{"formula": "CdSn3O4", "sg": "P4mm", "xc": "LDA", "hole mass (harmonic mean over directions) [m_e]": 0.916}
{"formula": "ordered Cd0.5Hg0.5S", "sg": "P-4m2, tetragonal", "xc": "PBEsol+D3(BJ)", "remark": "doubtful: the gap is so narrow that the bands may be inverted", "hole mass (harmonic mean over directions) [m_e]": 0.107}
{"formula": "chalcopyrite CuInS2", "sg": "I-42d", "observed": "hole mass = 1.3 m_e (roquesite, Hall effect)", "xc": "rSCAN", "remark": "doubtful: the gap is so narrow that the bands may be inverted", "hole mass (harmonic mean over directions) [m_e]": 0.160}
{"formula": "GeSc4Te7", "sg": "P-3m1, trigonal", "xc": "rev-vdW-DF2", "hole mass (harmonic mean over directions) [m_e]": 0.366}
{"formula": "Nb2O5", "sg": "Cmmm, orthorhombic", "xc": "PBE", "hole mass (harmonic mean over directions) [m_e]": 2.134}
{"formula": "ordered In0.125Al0.875P0.625As0.375", "sg": "Cm, monoclinic", "xc": "r2SCAN", "hole mass (harmonic mean over directions) [m_e]": 0.331}
{"formula": "CuBiPCl", "sg": "P3m1", "xc": "PBE+D3(BJ)", "hole mass (harmonic mean over directions) [m_e]": 0.822}
{"formula": "HfAl2BaO6", "sg": "P4/mmm, tetragonal", "case": "at 5 GPa", "xc": "revPBE", "remark": "doubtful", "hole mass (harmonic mean over directions) [m_e]": 1.814}
{"formula": "In3B5N8", "sg": "C2, monoclinic", "xc": "BLYP", "remark": "doubtful", "hole mass (harmonic mean over directions) [m_e]": 2.285}
{"formula": "InGaAl2O6", "sg": "R3", "case": "-3.6% biaxial strain in the (10-10) plane", "xc": "r2SCAN", "remark": "doubtful", "hole mass (harmonic mean over directions) [m_e]": 1.566}
{"formula": "BN", "sg": "F-43m, cubic", "case": "at 6 GPa", "xc": "PBE", "hole mass (harmonic mean over directions) [m_e]": 0.522}
{"formula": "vacancy-ordered layered perovskite Bi2Cs3Br9", "xc": "PBE+D4", "hole mass (harmonic mean over directions) [m_e]": 1.246}
{"formula": "ordered Hg0.25Zn0.75S0.5Se0.5", "sg": "Pmm2, orthorhombic", "xc": "PBEsol+D3(BJ)", "hole mass (harmonic mean over directions) [m_e]": 0.236}
{"formula": "cubic TiPbO3", "xc": "PBE", "hole mass (harmonic mean over directions) [m_e]": 0.450}
{"formula": "ordered In0.25Ga0.25Al0.5P", "sg": "Pm, monoclinic", "case": "+1.5% uniaxial strain along [010], other dimensions held", "xc": "PBEsol", "hole mass (harmonic mean over directions) [m_e]": 0.372, "energy relative to the unstrained cell [meV/atom]": 2.019, "uniaxial stress, positive in tension [GPa]": 2.059}
{"formula": "Sn2LaKO6", "sg": "I-42m, tetragonal", "case": "-2.25% biaxial strain in the (001) plane", "xc": "PBEsol", "remark": "doubtful", "hole mass (harmonic mean over directions) [m_e]": 1.400}